formula, space group, functional, result
LaRhPtAl2, P4/nmm, r2SCAN, interband ε2 (3 eV) 10; interband ε2 (5 eV) 6.4
YPtIn6, P4/mmm, r2SCAN, states at the Fermi level per eV per atom of its element (Y 4d) 0.47; states at the Fermi level per eV per atom of its element (Pt 5d) 0.078; states at the Fermi level per eV per atom of its element (In 5s) 0.041; states at the Fermi level per eV per atom of its element (In 5p) 0.14
BaNbO2N, P4mm, r2SCAN, field gradient Vzz (Ba) 6.42 ×10²¹ V/m²; field gradient's asymmetry (Ba) 0.00; quadrupole coupling size (Ba) 36.6 MHz; highest NQR line (Ba) 18.3 MHz; field gradient Vzz (Nb) 1.49 ×10²¹ V/m²; field gradient's asymmetry (Nb) 0.00
YSc2Ag6, C2/m, r2SCAN, mean Bader basin volume (Y) 15.1 Å³; mean Bader basin volume (Sc) 11.9 Å³; mean Bader basin volume (Ag) 23.0 Å³